Relaxed structures from a DFT study of the etch step (*NH)2(*O)SiF + HCl(g) → (*NH)2SiClF + *OH (HCl breaking the Si-O back bond) on amorphous Si2N2O with 1.7 NH2, 3.4 OH and 3.4 NH per nm²

They can include metastable forms, forms that only their symmetry keeps from distorting, and reference structures, such as a clean host or a free molecule. Many lattices were held, and may come from another functional. Learned potentials proposed many of the starting structures, and made any amorphous part.

A slab (1 Cl, 1 F, 24 H, 38 N, 17 O and 35 Si atoms), relaxed in r2SCAN+rVV10 with the first 43 atoms held:
116
Lattice="10.922 0 0 0.0679 10.7905 0 0 0 25" pbc="T T F"
H 0.708 9.594 6
H 10.115 7.177 6.79
N 0.896 10.101 6.853
H 7.609 5.787 6.981
H 4.85 7.588 7.139
H 3.106 3.447 7.18
H 0.412 4.178 7.151
H 6.426 8.573 7.28
H 3.903 5.499 7.486
H 7.761 3.693 7.649
O 9.733 1.228 7.785
H 4.053 0.94 7.923
N 7.094 8.241 7.956
Si 10.594 10.637 7.956
N 2.712 3.195 8.079
Si 4.576 6.609 8.206
Si 7.427 6.565 8.23
Si 10.137 7.73 8.165
N 9.49 9.339 8.226
N 7.232 0.273 8.261
Si 1.631 9.395 8.302
H 3.095 9.39 8.338
N 7.762 3.069 8.437
Si 1.142 3.917 8.402
H 6.286 0.528 8.525
Si 8.35 1.501 8.583
N 0.922 7.84 8.628
Si 3.59 1.934 8.909
Si 7.85 9.495 8.861
N 6.018 6.035 9.082
N 8.939 6.819 9.06
N 0.775 10.541 9.269
N 3.588 7.161 9.469
O 0.424 2.97 9.571
N 1.164 5.246 9.554
Si 1.85 6.815 9.665
O 4.874 2.335 9.835
O 2.588 1.441 10.069
Si 8.107 3.356 10.133
N 8.503 1.684 10.305
N 9.365 4.446 10.44
Si 9.002 6.091 10.548
Si 0.161 4.258 10.594
Si 1.458 0.441 10.613
N 7.651 9.653 10.612
Si 6.162 5.46 10.725
N 6.687 3.825 10.952
Si 3.831 7.204 11.18
Si 7.768 0.532 11.251
Si 5.58 2.543 11.281
O 10.331 6.619 11.29
N 2.103 7.262 11.347
O 2.441 10.032 11.287
N 7.516 6.312 11.373
O 4.798 5.911 11.512
N 0.448 1.053 11.901
N 6.269 1.09 11.958
Si 1.796 8.776 12.086
N 0.129 9.11 12.101
O 4.382 8.387 12.153
O 4.597 3.304 12.272
N 0.406 4.033 12.337
Si 7.949 9.22 12.333
N 8.799 10.731 12.531
Si 10.403 7.642 12.562
Si 10.465 10.629 12.687
Si 0.841 2.44 12.883
Si 7.974 6.419 13.018
N 8.804 7.916 12.972
N 2.446 2.308 13.379
H 4.083 5.528 13.422
N 6.626 9.35 13.437
Si 5.918 0.199 13.465
Si 3.724 3.409 13.611
Si 10.716 5.081 13.715
N 8.951 5.167 13.738
N 0.341 6.731 13.706
N 2.301 8.652 13.74
Si 3.966 8.996 13.677
N 4.299 10.702 13.782
O 3.452 4.973 13.904
O 10.897 2.169 14.27
N 6.827 6.456 14.262
O 10.702 10.509 14.315
Si 3.248 1.179 14.445
O 6.623 1.041 14.685
Si 6.435 8.105 14.709
Si 1.328 7.66 14.784
N 4.386 2.443 14.872
O 6.737 3.764 14.9
N 4.75 8.185 14.95
Si 7.692 5.075 14.979
Si 0.332 0.902 15.245
N 0.399 4.56 15.237
H 4.282 7.35 15.295
Si 6.012 2.382 15.394
H 10.755 9.168 15.392
N 2.01 0.684 15.517
H 0.096 3.625 15.482
O 0.404 8.514 15.827
N 2.167 6.646 15.897
O 7.33 8.517 16.011
H 2.283 10.767 16.215
Si 1.332 5.273 16.451
H 7.683 7.769 16.51
N 8.211 5.316 16.576
H 9.554 0.886 16.683
O 10.509 1.009 16.674
H 2.496 7.2 16.686
H 9.153 5.642 16.756
N 6.32 2.198 17.062
Cl 2.578 3.918 17.33
H 7.951 4.621 17.264
H 6.334 1.252 17.418
H 5.834 2.798 17.715
F 0.366 5.678 17.666

A slab (1 Cl, 1 F, 24 H, 38 N, 17 O and 35 Si atoms), relaxed in r2SCAN+rVV10 with the first 43 atoms held:
116
Lattice="10.922 0 0 0.0679 10.7905 0 0 0 25" pbc="T T F"
H 0.708 9.594 6
H 10.115 7.177 6.79
N 0.896 10.101 6.853
H 7.609 5.787 6.981
H 4.85 7.588 7.139
H 3.106 3.447 7.18
H 0.412 4.178 7.151
H 6.426 8.573 7.28
H 3.903 5.499 7.486
H 7.761 3.693 7.649
O 9.733 1.228 7.785
H 4.053 0.94 7.923
N 7.094 8.241 7.956
Si 10.594 10.637 7.956
N 2.712 3.195 8.079
Si 4.576 6.609 8.206
Si 7.427 6.565 8.23
Si 10.137 7.73 8.165
N 9.49 9.339 8.226
N 7.232 0.273 8.261
Si 1.631 9.395 8.302
H 3.095 9.39 8.338
N 7.762 3.069 8.437
Si 1.142 3.917 8.402
H 6.286 0.528 8.525
Si 8.35 1.501 8.583
N 0.922 7.84 8.628
Si 3.59 1.934 8.909
Si 7.85 9.495 8.861
N 6.018 6.035 9.082
N 8.939 6.819 9.06
N 0.775 10.541 9.269
N 3.588 7.161 9.469
O 0.424 2.97 9.571
N 1.164 5.246 9.554
Si 1.85 6.815 9.665
O 4.874 2.335 9.835
O 2.588 1.441 10.069
Si 8.107 3.356 10.133
N 8.503 1.684 10.305
N 9.365 4.446 10.44
Si 9.002 6.091 10.548
Si 0.161 4.258 10.594
Si 1.458 0.441 10.605
N 7.643 9.666 10.617
Si 6.165 5.47 10.731
N 6.686 3.829 10.956
Si 3.837 7.18 11.187
Si 7.761 0.544 11.261
Si 5.56 2.573 11.293
O 10.346 6.598 11.283
N 2.106 7.259 11.346
O 2.458 10.044 11.272
N 7.523 6.316 11.387
O 4.799 5.896 11.501
N 0.421 1.041 11.873
N 6.268 1.123 11.999
N 0.14 9.108 12.043
O 4.393 8.38 12.138
Si 1.811 8.786 12.063
O 4.564 3.383 12.272
N 0.426 4.013 12.318
Si 7.961 9.216 12.329
Si 10.436 7.642 12.535
N 8.797 10.736 12.537
Si 10.465 10.605 12.66
Si 0.818 2.407 12.864
Si 8.014 6.429 13.028
N 8.841 7.924 12.954
N 2.44 2.21 13.308
Si 5.933 0.17 13.478
N 6.655 9.337 13.454
Si 3.647 3.372 13.577
Si 10.743 5.081 13.685
N 8.999 5.161 13.714
N 0.374 6.746 13.691
N 2.303 8.686 13.716
Si 3.983 8.958 13.667
N 4.322 10.668 13.772
O 3.151 4.803 14.12
O 10.906 2.128 14.272
N 6.915 6.471 14.31
O 10.735 10.444 14.282
Si 3.243 1.117 14.395
O 6.609 1.019 14.747
O 6.814 3.733 14.691
Si 6.442 8.097 14.743
N 4.371 2.417 14.821
Si 1.37 7.678 14.776
N 4.764 8.169 14.939
Si 7.752 5.061 14.971
N 0.578 4.568 15.139
Si 0.341 0.839 15.217
Si 6.002 2.45 15.2
Si 2.202 5.021 15.449
H 4.277 7.393 15.386
N 2.026 0.664 15.506
H 0.304 3.665 15.498
H 10.749 9.059 15.515
N 2.335 6.67 15.772
O 0.498 8.48 15.902
O 7.305 8.593 16.046
H 2.295 10.721 16.179
N 8.488 4.957 16.495
H 9.456 5.251 16.547
H 9.607 0.498 16.635
O 10.493 0.874 16.643
F 2.664 4.119 16.664
H 2.32 6.934 16.75
H 7.217 7.99 16.796
N 6.194 2.637 17.001
H 5.849 3.659 17.222
H 7.176 2.63 17.282
H 7.936 5.262 17.289
Cl 5.538 5.537 17.284
H 5.678 1.97 17.571

A slab (1 Cl, 1 F, 24 H, 38 N, 17 O and 35 Si atoms), relaxed in r2SCAN+rVV10 with the first 43 atoms held:
116
Lattice="10.922 0 0 0.0679 10.7905 0 0 0 25" pbc="T T F"
H 0.708 9.594 6
H 10.115 7.177 6.79
N 0.896 10.101 6.853
H 7.609 5.787 6.981
H 4.85 7.588 7.139
H 3.106 3.447 7.18
H 0.412 4.178 7.151
H 6.426 8.573 7.28
H 3.903 5.499 7.486
H 7.761 3.693 7.649
O 9.733 1.228 7.785
H 4.053 0.94 7.923
N 7.094 8.241 7.956
Si 10.594 10.637 7.956
N 2.712 3.195 8.079
Si 4.576 6.609 8.206
Si 7.427 6.565 8.23
Si 10.137 7.73 8.165
N 9.49 9.339 8.226
N 7.232 0.273 8.261
Si 1.631 9.395 8.302
H 3.095 9.39 8.338
N 7.762 3.069 8.437
Si 1.142 3.917 8.402
H 6.286 0.528 8.525
Si 8.35 1.501 8.583
N 0.922 7.84 8.628
Si 3.59 1.934 8.909
Si 7.85 9.495 8.861
N 6.018 6.035 9.082
N 8.939 6.819 9.06
N 0.775 10.541 9.269
N 3.588 7.161 9.469
O 0.424 2.97 9.571
N 1.164 5.246 9.554
Si 1.85 6.815 9.665
O 4.874 2.335 9.835
O 2.588 1.441 10.069
Si 8.107 3.356 10.133
N 8.503 1.684 10.305
N 9.365 4.446 10.44
Si 9.002 6.091 10.548
Si 0.161 4.258 10.594
Si 1.459 0.438 10.608
N 7.653 9.66 10.61
Si 6.164 5.466 10.73
N 6.687 3.828 10.955
Si 3.833 7.173 11.186
Si 7.766 0.539 11.258
Si 5.563 2.57 11.292
O 10.341 6.607 11.286
N 2.102 7.254 11.348
O 2.454 10.032 11.265
N 7.523 6.309 11.393
O 4.796 5.89 11.499
N 0.439 1.039 11.89
N 6.266 1.113 11.974
O 4.389 8.369 12.141
Si 1.81 8.78 12.065
N 0.139 9.109 12.081
O 4.586 3.379 12.288
N 0.43 4.02 12.318
Si 7.96 9.207 12.317
Si 10.425 7.64 12.548
N 8.8 10.726 12.535
Si 10.467 10.615 12.687
Si 0.843 2.417 12.868
Si 8.003 6.411 13.038
N 8.827 7.913 12.968
N 2.457 2.233 13.341
N 6.629 9.326 13.404
Si 5.92 0.173 13.451
Si 3.706 3.354 13.619
N 8.989 5.146 13.739
Si 10.74 5.067 13.693
N 0.366 6.736 13.699
N 2.312 8.676 13.717
Si 3.99 8.967 13.662
N 4.309 10.672 13.754
O 3.219 4.804 14.159
O 10.9 2.152 14.255
N 6.893 6.446 14.316
O 10.715 10.476 14.319
Si 3.255 1.123 14.422
O 6.623 0.969 14.713
Si 6.456 8.09 14.704
Si 1.368 7.682 14.767
N 4.408 2.387 14.852
O 6.775 3.721 14.893
N 4.784 8.199 14.95
Si 7.745 5.031 14.995
N 0.612 4.553 15.131
Si 0.337 0.89 15.23
Si 6.039 2.347 15.386
Si 2.211 5.038 15.426
H 4.267 7.457 15.418
N 2.018 0.661 15.512
H 10.778 9.097 15.521
H 0.277 3.718 15.587
N 2.344 6.686 15.78
O 0.498 8.478 15.898
O 7.397 8.501 15.982
H 7.469 9.45 16.129
H 2.279 10.726 16.195
N 8.444 5.075 16.527
O 10.521 1.021 16.665
H 9.576 1.208 16.662
F 2.713 4.209 16.707
H 9.082 5.826 16.751
H 2.161 6.919 16.752
N 6.353 2.189 17.055
H 7.935 4.763 17.339
H 6.08 1.328 17.509
H 4.237 4.904 17.47
H 6.143 2.971 17.661
Cl 5.267 5.629 17.757

A slab (1 Cl, 1 F, 24 H, 38 N, 17 O and 35 Si atoms), relaxed in r2SCAN+rVV10 with the first 43 atoms held:
116
Lattice="10.922 0 0 0.0679 10.7905 0 0 0 25" pbc="T T F"
H 0.708 9.594 6
H 10.115 7.177 6.79
N 0.896 10.101 6.853
H 7.609 5.787 6.981
H 4.85 7.588 7.139
H 3.106 3.447 7.18
H 0.412 4.178 7.151
H 6.426 8.573 7.28
H 3.903 5.499 7.486
H 7.761 3.693 7.649
O 9.733 1.228 7.785
H 4.053 0.94 7.923
N 7.094 8.241 7.956
Si 10.594 10.637 7.956
N 2.712 3.195 8.079
Si 4.576 6.609 8.206
Si 7.427 6.565 8.23
Si 10.137 7.73 8.165
N 9.49 9.339 8.226
N 7.232 0.273 8.261
Si 1.631 9.395 8.302
H 3.095 9.39 8.338
N 7.762 3.069 8.437
Si 1.142 3.917 8.402
H 6.286 0.528 8.525
Si 8.35 1.501 8.583
N 0.922 7.84 8.628
Si 3.59 1.934 8.909
Si 7.85 9.495 8.861
N 6.018 6.035 9.082
N 8.939 6.819 9.06
N 0.775 10.541 9.269
N 3.588 7.161 9.469
O 0.424 2.97 9.571
N 1.164 5.246 9.554
Si 1.85 6.815 9.665
O 4.874 2.335 9.835
O 2.588 1.441 10.069
Si 8.107 3.356 10.133
N 8.503 1.684 10.305
N 9.365 4.446 10.44
Si 9.002 6.091 10.548
Si 0.161 4.258 10.594
Si 1.46 0.439 10.607
N 7.649 9.658 10.614
Si 6.161 5.464 10.727
N 6.686 3.828 10.956
Si 3.835 7.178 11.188
Si 7.761 0.539 11.255
Si 5.562 2.568 11.294
O 10.34 6.602 11.29
N 2.103 7.254 11.349
O 2.454 10.033 11.265
N 7.521 6.311 11.381
O 4.796 5.892 11.499
N 0.439 1.041 11.887
N 6.262 1.109 11.968
O 4.388 8.373 12.147
Si 1.808 8.781 12.064
N 0.136 9.107 12.067
O 4.587 3.378 12.293
N 0.425 4.016 12.323
Si 7.955 9.214 12.328
Si 10.419 7.643 12.545
N 8.8 10.731 12.533
Si 10.466 10.614 12.675
Si 0.845 2.412 12.872
Si 7.991 6.415 13.023
N 8.822 7.912 12.968
N 2.458 2.235 13.349
N 6.636 9.335 13.431
Si 5.928 0.185 13.463
Si 3.704 3.359 13.623
Si 10.732 5.075 13.685
N 8.979 5.153 13.736
N 0.36 6.742 13.699
N 2.307 8.684 13.717
Si 3.987 8.978 13.667
N 4.314 10.683 13.764
O 3.199 4.807 14.155
O 10.911 2.142 14.27
N 6.86 6.444 14.278
O 10.733 10.463 14.3
Si 3.262 1.133 14.438
O 6.637 1.02 14.686
Si 6.449 8.094 14.72
Si 1.358 7.693 14.766
N 4.405 2.407 14.868
O 6.766 3.754 14.946
Si 7.724 5.067 14.986
N 4.777 8.212 14.956
N 0.58 4.565 15.144
Si 0.341 0.863 15.233
Si 6.038 2.359 15.403
Si 2.193 5.046 15.423
H 4.262 7.473 15.429
N 2.023 0.672 15.529
H 0.336 3.639 15.468
H 10.753 9.093 15.524
N 2.325 6.69 15.78
O 0.477 8.476 15.897
O 7.357 8.483 16.022
H 2.297 10.773 16.244
H 7.813 7.728 16.421
N 8.398 5.353 16.522
H 9.546 0.881 16.648
H 9.404 5.473 16.559
O 10.507 0.95 16.66
F 2.692 4.208 16.699
H 2.159 6.927 16.754
N 6.353 2.154 17.063
H 8.067 4.832 17.321
H 4.25 4.853 17.397
H 6.226 1.235 17.462
H 6.084 2.87 17.722
Cl 5.285 5.57 17.695

A slab (1 Cl, 1 F, 24 H, 38 N, 17 O and 35 Si atoms), relaxed in r2SCAN+rVV10 with the first 43 atoms held:
116
Lattice="10.922 0 0 0.0679 10.7905 0 0 0 25" pbc="T T F"
H 0.708 9.594 6
H 10.115 7.177 6.79
N 0.896 10.101 6.853
H 7.609 5.787 6.981
H 4.85 7.588 7.139
H 3.106 3.447 7.18
H 0.412 4.178 7.151
H 6.426 8.573 7.28
H 3.903 5.499 7.486
H 7.761 3.693 7.649
O 9.733 1.228 7.785
H 4.053 0.94 7.923
N 7.094 8.241 7.956
Si 10.594 10.637 7.956
N 2.712 3.195 8.079
Si 4.576 6.609 8.206
Si 7.427 6.565 8.23
Si 10.137 7.73 8.165
N 9.49 9.339 8.226
N 7.232 0.273 8.261
Si 1.631 9.395 8.302
H 3.095 9.39 8.338
N 7.762 3.069 8.437
Si 1.142 3.917 8.402
H 6.286 0.528 8.525
Si 8.35 1.501 8.583
N 0.922 7.84 8.628
Si 3.59 1.934 8.909
Si 7.85 9.495 8.861
N 6.018 6.035 9.082
N 8.939 6.819 9.06
N 0.775 10.541 9.269
N 3.588 7.161 9.469
O 0.424 2.97 9.571
N 1.164 5.246 9.554
Si 1.85 6.815 9.665
O 4.874 2.335 9.835
O 2.588 1.441 10.069
Si 8.107 3.356 10.133
N 8.503 1.684 10.305
N 9.365 4.446 10.44
Si 9.002 6.091 10.548
Si 0.161 4.258 10.594
Si 1.462 0.437 10.612
N 7.654 9.661 10.615
Si 6.16 5.458 10.72
N 6.69 3.825 10.953
Si 3.834 7.168 11.193
Si 7.77 0.54 11.256
Si 5.572 2.556 11.284
O 10.332 6.613 11.293
N 2.099 7.247 11.348
O 2.446 10.027 11.286
N 7.513 6.317 11.37
O 4.801 5.888 11.486
N 0.452 1.041 11.904
N 6.27 1.102 11.962
O 4.384 8.374 12.149
Si 1.803 8.763 12.072
N 0.136 9.102 12.097
O 4.585 3.31 12.275
N 0.387 4.023 12.344
Si 7.955 9.23 12.328
N 8.809 10.738 12.535
Si 10.399 7.64 12.558
Si 10.473 10.617 12.693
Si 0.837 2.429 12.882
Si 7.958 6.434 13.012
N 8.803 7.923 12.967
N 2.443 2.312 13.371
N 6.634 9.375 13.434
Si 5.916 0.216 13.463
Si 3.707 3.445 13.607
Si 10.672 5.068 13.705
N 8.919 5.168 13.727
N 0.318 6.718 13.713
N 2.313 8.63 13.729
Si 3.977 8.993 13.665
O 3.452 5.012 13.822
N 4.301 10.703 13.792
O 10.892 2.139 14.268
N 6.838 6.497 14.28
O 10.723 10.465 14.324
Si 3.247 1.194 14.44
H 3.037 5.4 14.622
O 6.604 1.064 14.691
Si 6.447 8.145 14.705
Si 1.354 7.625 14.753
N 4.366 2.476 14.881
O 6.718 3.787 14.895
Si 7.668 5.099 14.981
N 4.751 8.179 14.953
H 4.397 7.234 15.072
Si 0.338 0.876 15.242
N 0.304 4.53 15.247
Si 5.995 2.408 15.393
N 2.017 0.681 15.516
H 10.915 3.591 15.466
H 10.846 9.12 15.477
N 2.192 6.475 15.767
O 0.51 8.456 15.876
O 7.333 8.597 16.003
H 2.299 10.743 16.19
Si 1.201 5.259 16.467
H 2.791 6.933 16.451
N 8.159 5.314 16.591
H 7.603 7.87 16.577
H 9.552 0.849 16.665
O 10.507 0.978 16.67
H 9.059 5.73 16.797
N 6.313 2.235 17.063
H 7.975 4.552 17.232
H 6.318 1.291 17.426
Cl 2.366 3.914 17.456
F 0.255 5.848 17.609
H 5.834 2.843 17.713

A slab (1 Cl, 1 F, 24 H, 38 N, 17 O and 35 Si atoms), relaxed in r2SCAN+rVV10 with the first 43 atoms held:
116
Lattice="10.922 0 0 0.0679 10.7905 0 0 0 25" pbc="T T F"
H 0.708 9.594 6
H 10.115 7.177 6.79
N 0.896 10.101 6.853
H 7.609 5.787 6.981
H 4.85 7.588 7.139
H 3.106 3.447 7.18
H 0.412 4.178 7.151
H 6.426 8.573 7.28
H 3.903 5.499 7.486
H 7.761 3.693 7.649
O 9.733 1.228 7.785
H 4.053 0.94 7.923
N 7.094 8.241 7.956
Si 10.594 10.637 7.956
N 2.712 3.195 8.079
Si 4.576 6.609 8.206
Si 7.427 6.565 8.23
Si 10.137 7.73 8.165
N 9.49 9.339 8.226
N 7.232 0.273 8.261
Si 1.631 9.395 8.302
H 3.095 9.39 8.338
N 7.762 3.069 8.437
Si 1.142 3.917 8.402
H 6.286 0.528 8.525
Si 8.35 1.501 8.583
N 0.922 7.84 8.628
Si 3.59 1.934 8.909
Si 7.85 9.495 8.861
N 6.018 6.035 9.082
N 8.939 6.819 9.06
N 0.775 10.541 9.269
N 3.588 7.161 9.469
O 0.424 2.97 9.571
N 1.164 5.246 9.554
Si 1.85 6.815 9.665
O 4.874 2.335 9.835
O 2.588 1.441 10.069
Si 8.107 3.356 10.133
N 8.503 1.684 10.305
N 9.365 4.446 10.44
Si 9.002 6.091 10.548
Si 0.161 4.258 10.594
Si 1.458 0.441 10.613
N 7.651 9.654 10.612
Si 6.162 5.46 10.725
N 6.687 3.825 10.953
Si 3.831 7.204 11.18
Si 7.767 0.532 11.251
Si 5.579 2.543 11.281
O 10.331 6.62 11.291
N 2.102 7.261 11.347
O 2.441 10.031 11.285
N 7.516 6.312 11.374
O 4.797 5.91 11.511
N 0.449 1.052 11.902
N 6.269 1.091 11.959
Si 1.795 8.775 12.085
N 0.128 9.111 12.099
O 4.381 8.387 12.152
O 4.595 3.303 12.27
N 0.405 4.033 12.336
Si 7.948 9.22 12.332
N 8.799 10.732 12.531
Si 10.402 7.643 12.562
Si 10.464 10.628 12.687
Si 0.841 2.44 12.883
Si 7.974 6.42 13.019
N 8.803 7.917 12.974
N 2.445 2.312 13.381
H 4.101 5.521 13.409
N 6.624 9.35 13.435
Si 5.916 0.199 13.465
Si 3.727 3.41 13.613
Si 10.717 5.081 13.715
N 8.951 5.167 13.738
N 0.34 6.732 13.706
N 2.301 8.653 13.738
Si 3.966 8.996 13.677
N 4.298 10.702 13.782
O 3.47 4.978 13.905
O 10.897 2.167 14.27
N 6.825 6.454 14.26
O 10.702 10.507 14.315
Si 3.248 1.18 14.446
O 6.622 1.038 14.687
Si 6.434 8.105 14.707
Si 1.329 7.661 14.783
N 4.388 2.443 14.872
O 6.74 3.762 14.904
N 4.749 8.184 14.95
Si 7.693 5.075 14.98
Si 0.332 0.9 15.245
N 0.407 4.557 15.232
H 4.282 7.347 15.289
Si 6.013 2.38 15.397
H 10.76 9.17 15.393
N 2.01 0.683 15.516
H 0.116 3.616 15.469
O 0.409 8.516 15.828
N 2.17 6.647 15.893
O 7.332 8.521 16.006
H 2.282 10.763 16.212
Si 1.337 5.274 16.447
H 7.689 7.775 16.507
N 8.216 5.323 16.574
H 9.553 0.893 16.681
O 10.51 1.005 16.674
H 9.16 5.648 16.747
H 2.505 7.201 16.679
N 6.317 2.197 17.065
Cl 2.591 3.927 17.327
H 7.958 4.632 17.267
H 6.322 1.253 17.426
H 5.841 2.806 17.717
F 0.369 5.674 17.661

A slab (1 Cl, 1 F, 24 H, 38 N, 17 O and 35 Si atoms), relaxed in r2SCAN+rVV10 with the first 43 atoms held:
116
Lattice="10.922 0 0 0.0679 10.7905 0 0 0 25" pbc="T T F"
H 0.708 9.594 6
H 10.115 7.177 6.79
N 0.896 10.101 6.853
H 7.609 5.787 6.981
H 4.85 7.588 7.139
H 3.106 3.447 7.18
H 0.412 4.178 7.151
H 6.426 8.573 7.28
H 3.903 5.499 7.486
H 7.761 3.693 7.649
O 9.733 1.228 7.785
H 4.053 0.94 7.923
N 7.094 8.241 7.956
Si 10.594 10.637 7.956
N 2.712 3.195 8.079
Si 4.576 6.609 8.206
Si 7.427 6.565 8.23
Si 10.137 7.73 8.165
N 9.49 9.339 8.226
N 7.232 0.273 8.261
Si 1.631 9.395 8.302
H 3.095 9.39 8.338
N 7.762 3.069 8.437
Si 1.142 3.917 8.402
H 6.286 0.528 8.525
Si 8.35 1.501 8.583
N 0.922 7.84 8.628
Si 3.59 1.934 8.909
Si 7.85 9.495 8.861
N 6.018 6.035 9.082
N 8.939 6.819 9.06
N 0.775 10.541 9.269
N 3.588 7.161 9.469
O 0.424 2.97 9.571
N 1.164 5.246 9.554
Si 1.85 6.815 9.665
O 4.874 2.335 9.835
O 2.588 1.441 10.069
Si 8.107 3.356 10.133
N 8.503 1.684 10.305
N 9.365 4.446 10.44
Si 9.002 6.091 10.548
Si 0.161 4.258 10.594
Si 1.457 0.44 10.612
N 7.645 9.658 10.614
Si 6.161 5.462 10.726
N 6.689 3.827 10.953
Si 3.849 7.206 11.181
Si 7.761 0.538 11.254
Si 5.573 2.555 11.281
O 10.335 6.617 11.288
O 2.437 10.028 11.287
N 7.516 6.316 11.374
N 2.114 7.244 11.36
O 4.801 5.913 11.497
N 0.425 1.048 11.88
N 6.263 1.103 11.967
Si 1.801 8.77 12.09
N 0.132 9.103 12.1
O 4.571 3.336 12.241
O 4.377 8.4 12.154
N 0.414 4.036 12.339
Si 7.946 9.224 12.334
N 8.796 10.734 12.532
Si 10.403 7.637 12.561
Si 10.46 10.623 12.678
Si 0.828 2.425 12.865
Si 7.968 6.428 13.02
N 8.806 7.92 12.969
H 2.789 5.411 13.166
N 2.44 2.253 13.309
N 6.628 9.364 13.443
Si 5.914 0.209 13.473
Si 3.667 3.413 13.558
Si 10.692 5.074 13.727
N 8.937 5.165 13.734
N 0.344 6.719 13.703
N 2.298 8.646 13.746
Si 3.966 8.992 13.687
N 4.3 10.698 13.801
O 3.256 4.942 13.87
O 10.894 2.174 14.259
N 6.842 6.481 14.279
O 10.71 10.513 14.306
Si 3.24 1.185 14.425
O 6.591 1.067 14.698
Si 6.434 8.123 14.715
N 4.353 2.491 14.834
Si 1.313 7.665 14.793
O 6.722 3.783 14.888
Si 7.681 5.088 14.985
N 4.745 8.173 14.957
Si 0.332 0.91 15.236
H 4.318 7.28 15.194
N 0.351 4.56 15.259
Si 5.973 2.419 15.382
H 10.743 9.179 15.377
N 2.009 0.709 15.515
H 10.942 3.64 15.52
O 0.374 8.515 15.82
N 2.142 6.633 15.889
O 7.325 8.567 16.011
H 2.223 0.038 16.245
Si 1.304 5.272 16.461
H 7.656 7.836 16.547
N 8.195 5.3 16.586
H 2.576 7.159 16.644
H 9.551 0.858 16.669
O 10.502 1.011 16.663
H 9.121 5.66 16.779
N 6.237 2.25 17.058
Cl 2.561 3.927 17.341
H 7.957 4.576 17.252
H 6.256 1.309 17.427
H 5.735 2.855 17.694
F 0.344 5.676 17.68

A slab (1 Cl, 1 F, 24 H, 38 N, 17 O and 35 Si atoms), relaxed in r2SCAN+rVV10 with the first 43 atoms held:
116
Lattice="10.922 0 0 0.0679 10.7905 0 0 0 25" pbc="T T F"
H 0.708 9.594 6
H 10.115 7.177 6.79
N 0.896 10.101 6.853
H 7.608 5.787 6.981
H 4.85 7.588 7.139
H 3.106 3.447 7.18
H 0.412 4.178 7.15
H 6.426 8.573 7.28
H 3.903 5.499 7.486
H 7.761 3.693 7.649
O 9.733 1.228 7.785
H 4.053 0.94 7.923
N 7.094 8.241 7.956
Si 10.594 10.637 7.956
N 2.712 3.195 8.079
Si 4.576 6.609 8.206
Si 7.427 6.565 8.23
Si 10.137 7.73 8.165
N 9.49 9.339 8.226
N 7.232 0.273 8.261
Si 1.631 9.395 8.302
H 3.095 9.39 8.338
N 7.762 3.068 8.436
Si 1.142 3.917 8.402
H 6.286 0.528 8.525
Si 8.35 1.5 8.583
N 0.922 7.84 8.628
Si 3.59 1.934 8.909
Si 7.85 9.495 8.861
N 6.018 6.035 9.082
N 8.939 6.819 9.06
N 0.775 10.541 9.269
N 3.588 7.161 9.469
O 0.424 2.97 9.571
N 1.164 5.246 9.554
Si 1.85 6.815 9.665
O 4.874 2.335 9.835
O 2.588 1.441 10.069
Si 8.107 3.356 10.133
N 8.503 1.684 10.304
N 9.365 4.446 10.44
Si 9.002 6.091 10.548
Si 0.161 4.258 10.594
Si 1.462 0.437 10.612
N 7.655 9.661 10.614
Si 6.161 5.458 10.72
N 6.69 3.826 10.953
Si 3.834 7.168 11.193
Si 7.77 0.54 11.256
Si 5.573 2.556 11.284
O 10.332 6.613 11.293
N 2.099 7.246 11.348
O 2.446 10.027 11.285
N 7.513 6.317 11.37
O 4.801 5.888 11.487
N 0.453 1.041 11.904
N 6.27 1.102 11.961
O 4.384 8.374 12.149
Si 1.803 8.763 12.072
N 0.136 9.102 12.097
O 4.588 3.309 12.278
N 0.388 4.024 12.344
Si 7.955 9.23 12.327
N 8.809 10.738 12.534
Si 10.4 7.641 12.558
Si 10.473 10.617 12.693
Si 0.838 2.43 12.882
Si 7.959 6.434 13.013
N 8.803 7.923 12.967
N 2.444 2.312 13.373
N 6.634 9.375 13.433
Si 5.916 0.216 13.463
Si 3.708 3.444 13.609
Si 10.672 5.068 13.705
N 8.919 5.168 13.728
N 0.318 6.718 13.713
N 2.312 8.631 13.729
Si 3.977 8.993 13.664
O 3.454 5.011 13.823
N 4.301 10.703 13.793
O 10.893 2.139 14.268
N 6.839 6.498 14.281
O 10.722 10.465 14.324
Si 3.247 1.193 14.441
H 3.036 5.401 14.622
O 6.605 1.063 14.69
Si 6.447 8.146 14.704
Si 1.354 7.625 14.753
N 4.366 2.474 14.884
O 6.718 3.787 14.894
Si 7.668 5.099 14.982
N 4.751 8.176 14.951
H 4.399 7.229 15.063
Si 0.338 0.875 15.242
N 0.305 4.53 15.248
Si 5.996 2.408 15.393
N 2.017 0.679 15.516
H 10.917 3.591 15.468
H 10.844 9.118 15.48
N 2.193 6.475 15.766
O 0.511 8.456 15.877
O 7.334 8.603 16
H 2.298 10.739 16.188
H 2.797 6.931 16.446
Si 1.205 5.258 16.467
N 8.158 5.312 16.592
H 7.594 7.88 16.584
H 9.55 0.857 16.663
O 10.505 0.979 16.669
H 9.053 5.736 16.798
N 6.32 2.235 17.062
H 7.985 4.543 17.229
H 6.318 1.293 17.428
Cl 2.372 3.915 17.455
F 0.26 5.847 17.611
H 5.851 2.851 17.712
